Calculated properties

Q: What does transition-state theory on HSE06-D3(BJ)//r2SCAN+rVV10 give for chlorotrimethylsilane adsorbed on methylated amorphous SiO2 with 2.8 × 10¹⁴ Si-CH3/cm² and 1.4 × 10¹⁴ OH/cm² (SiOCH model) (1.45 nm² cell, gas at 10 Pa) (remark: not checked against measurements; one patch of a glass that a learned potential made; the slab may have a lower form)?
A: The log10 θ_mol,eq (fractional, non-reactive) at 250 °C is -6.0.